First-principles data

orthorhombic In5GaN6 (#25), ε_biax = +4.5% in the (001) plane, all other strains zero by GGA-PBE → avg. NN distance rNN 2.172 Å, shortest center-to-vertex distance in the N coordination polyhedron 2.032 Å, longest N–X distance (X = first-shell neighbor) 2.271 Å
tetragonal TaN (#109), ε_biax = +2% in the (001) plane, all other strains zero by r²SCAN → avg. NN distance rNN 2.256 Å, shortest center-to-vertex distance in the N coordination polyhedron 2.256 Å, longest N–X distance (X = first-shell neighbor) 2.277 Å
orthorhombic HfZrTi2O8 (#25), +1.5% shear deformation between [001] and [010] by GGA-PBEsol → avg. NN distance rNN 1.978 Å, shortest center-to-vertex distance in the Zr coordination polyhedron 2.020 Å, longest Zr–X distance (X = first-shell neighbor) 2.179 Å
rhombohedral CaAl2ZrO6 (#155), at the lattice parameters of CaAl2TiO6 by r²SCAN → avg. NN distance rNN 1.916 Å, average of the 3 shortest interatomic distances from the Zr site 2.044 Å
Rh2O3(II)-type In2O3, ε_biax = +1.5% in the (001) plane, all other strains zero by r²SCAN → avg. NN distance rNN 2.163 Å, shortest center-to-vertex distance in the In coordination polyhedron 2.152 Å, longest In–X distance (X = first-shell neighbor) 2.334 Å
Hf2P3I3 (Pm), +2% biaxial strain in the (001) plane, other dimensions held by PBE+D3(BJ) → avg. NN distance rNN 2.553 Å, shortest center-to-vertex distance in the P coordination polyhedron 2.208 Å, longest P–X distance (X = first-shell neighbor) 2.216 Å
monoclinic HfPtSe4 (#10), under uniaxial strain of +1.5% in the [001] direction, other dimensions fixed by PBE+D3(BJ) → avg. NN distance rNN 2.578 Å, shortest center-to-vertex distance in the Pt coordination polyhedron 2.546 Å, longest Pt–X distance (X = first-shell neighbor) 2.583 Å
spinel CdGa2O4 (Fd-3m), +1% biaxial strain in the (001) plane, other dimensions held by GGA-PBEsol → avg. NN distance rNN 2.039 Å, shortest center-to-vertex distance in the Ga coordination polyhedron 2.020 Å, longest Ga–X distance (X = first-shell neighbor) 2.030 Å
AuP, sheet by GGA-PBEsol → avg. NN distance rNN 2.444 Å, separation of the outermost nuclei along the surface normal 2.116 Å, a-axis lattice constant 4.405 Å, average of the 4 shortest interatomic distances from the Au site 2.444 Å
cubic BaCaHf2O6 (#225), at the lattice parameters of BaCaTi2O6 by GGA-PBE → avg. NN distance rNN 2.140 Å, average of the 6 shortest interatomic distances from the Hf site 1.977 Å
monoclinic PtNiGe (#6), under uniaxial strain of +2% in the [001] direction, other dimensions fixed by GGA-PBEsol → avg. NN distance rNN 2.395 Å, shortest center-to-vertex distance in the Pt coordination polyhedron 2.430 Å, longest Pt–X distance (X = first-shell neighbor) 3.070 Å
tetragonal PdAu2Ag2Sb (#115), +4.5% shear deformation between [110] and [001] by DFT-LDA → avg. NN distance rNN 2.679 Å, shortest center-to-vertex distance in the Pd coordination polyhedron 2.657 Å, longest Pd–X distance (X = first-shell neighbor) 2.993 Å
trigonal AlBP2 (#156), at the lattice parameters of GaBP2 by GGA-PBEsol → avg. NN distance rNN 2.069 Å, average of the 4 shortest interatomic distances from the Al site 2.276 Å
In3Al2GaP3As3 (Cm), -3% uniaxial strain along [001], other dimensions held by GGA-PBEsol → avg. NN distance rNN 2.401 Å, shortest center-to-vertex distance in the In coordination polyhedron 2.500 Å, longest In–X distance (X = first-shell neighbor) 2.592 Å
LiScSe2 (Pna21), on the lattice of LiInSe2 by r²SCAN → avg. NN distance rNN 2.568 Å, average of the 4 shortest interatomic distances from the Sc site 2.568 Å
monoclinic NaInI2O6 (#7), at the lattice parameters of NaLiI2O6 by GGA-PBEsol → avg. NN distance rNN 1.977 Å, average of the 4 shortest interatomic distances from the In site 2.119 Å
MoSeTe, sheet by GGA-PBEsol → avg. NN distance rNN 2.596 Å, separation of the outermost nuclei along the surface normal 3.605 Å, a-axis lattice constant 3.319 Å, average of the 6 shortest interatomic distances from the Mo site 2.633 Å
tetragonal Mo9PtNiCu (#99), ε_biax = +2.4% in the (001) plane, all other strains zero by GGA-PBEsol → avg. NN distance rNN 2.750 Å, shortest center-to-vertex distance in the Cu coordination polyhedron 2.754 Å, longest Cu–X distance (X = first-shell neighbor) 2.805 Å
hexagonal TiSe (#194), at the lattice parameters of TiS by GGA-PBEsol → avg. NN distance rNN 2.450 Å, average of the 6 shortest interatomic distances from the Se site 2.450 Å
GeSi5N8 (I-4), +2% biaxial strain in the (110) plane, other dimensions held by r²SCAN → avg. NN distance rNN 1.765 Å, shortest center-to-vertex distance in the Si coordination polyhedron 1.740 Å, longest Si–X distance (X = first-shell neighbor) 1.788 Å
trigonal WMo3S3Se5 (#156), ε_biax = +3% in the (0001) plane, all other strains zero by PBE+D3(BJ) → avg. NN distance rNN 2.490 Å, shortest center-to-vertex distance in the Se coordination polyhedron 2.537 Å, longest Se–X distance (X = first-shell neighbor) 2.555 Å
tetragonal NdPd2Si2 (#139), ε_biax = +2.4% in the (001) plane, all other strains zero by GGA-PBEsol → avg. NN distance rNN 2.608 Å, shortest center-to-vertex distance in the Nd coordination polyhedron 3.231 Å, longest Nd–X distance (X = first-shell neighbor) 3.285 Å
hexagonal SnSe2 (#186), at the lattice parameters of SnS2 by r2SCAN+D3(BJ) → avg. NN distance rNN 2.656 Å, average of the 3 shortest interatomic distances from the Se site 2.657 Å
monoclinic Sc3AlO6 (#8), at the lattice parameters of Ga3AlO6 by GGA-PBEsol → avg. NN distance rNN 1.943 Å, average first-shell bond length around the Sc site 2.107 Å
Mg2Zn2SeTe3 (Pm), +3% biaxial strain in the (001) plane, other dimensions held by GGA-PBEsol → avg. NN distance rNN 2.653 Å, shortest center-to-vertex distance in the Se coordination polyhedron 2.579 Å, longest Se–X distance (X = first-shell neighbor) 2.643 Å
orthorhombic TaWNb (#38), at the lattice parameters of TaWMo by r²SCAN → avg. NN distance rNN 2.759 Å, average of the 8 shortest interatomic distances from the Nb site 2.778 Å
TaMoS4, sheet, on the lattice of TaMoSe4 by GGA-PBE → avg. NN distance rNN 2.468 Å, separation of the outermost nuclei along the surface normal 3.042 Å, average of the 3 shortest interatomic distances from the S site 2.479 Å
Cu3Al (P4/mmm), -4.5% uniaxial strain along [001], other dimensions held by GGA-PBE → avg. NN distance rNN 2.563 Å, shortest center-to-vertex distance in the Al coordination polyhedron 2.563 Å
orthorhombic HfNiGeSi (#31), ε_biax = +2.4% in the (010) plane, all other strains zero by GGA-PBEsol → avg. NN distance rNN 2.471 Å, shortest center-to-vertex distance in the Ni coordination polyhedron 2.365 Å, longest Ni–X distance (X = first-shell neighbor) 2.444 Å
TiO2, sheet by GGA-PBE (remark: doubtful) → avg. NN distance rNN 1.818 Å, separation of the outermost nuclei along the surface normal 3.847 Å, a-axis lattice constant 5.664 Å, cell parameter along the b axis 6.256 Å
rhombohedral ZnMnSeTe (#166), at the lattice parameters of CdMnSeTe by DFT-LDA → avg. NN distance rNN 2.653 Å, average of the 6 shortest interatomic distances from the Zn site 2.891 Å
trigonal ordered W0.5Mo0.5N (#164), ε_biax = +2% in the (0001) plane, all other strains zero by GGA-PBE → avg. NN distance rNN 2.209 Å, shortest center-to-vertex distance in the Mo coordination polyhedron 2.223 Å, longest Mo–X distance (X = first-shell neighbor) 2.223 Å